[r2SCAN + T-matrix and Boltzmann transport] monoclinic hafnium oxide, B_Hf, q = +3, B relaxed off-site to a vacancy–interstitial-like geometry, no electron–phonon scattering, defect density 1e20 cm⁻³, isotropic average (remark: this method missed its lab check on dopants that give free carriers; the defect's scattering is probably a little low; the host's anharmonic force constants fit less well than usual): decrease in the lattice contribution to the thermal conductivity at 300 K = 31 %, 300 K thermal resistivity rise due to defects = 34 m K/kW
[HSE06 (partly with r2SCAN force constants) + T-matrix and Boltzmann transport] 4H-silicon carbide, Mn_Si, orientation-averaged, quasicubic silicon position in the 4H lattice, net charge -1, 4 unpaired e⁻, defect conc. 1 x 10^20 cm^-3, free-carrier scattering not included (remark: the same calculation in r2SCAN missed its lab check on dopants that give free carriers; the defect's scattering is probably a little low; leaves out scattering by the defect's spin or reorientation; rough, as its electronic state depends on the k-points): decrease in the lattice contribution to the thermal conductivity at 300 K = 62 %, 300 K thermal resistivity rise due to defects = 3.5 m K/kW
[r2SCAN + T-matrix and Boltzmann transport] C (carbon) (#227), Ni_i, q = +1, S = 1/2, n_def = 1 × 10²⁰ cm⁻³, no scattering by free electrons or holes (remark: this method missed its lab check on dopants that give free carriers; leaves out scattering by the defect's spin or reorientation; may not be converged in the phonon mesh; rough, as its electronic state depends on the k-points; rough, as an atom is too loosely held to be harmonic): decrease in the lattice contribution to the thermal conductivity at 300 K = 86 %, 300 K thermal resistivity rise due to defects = 2.7 m K/kW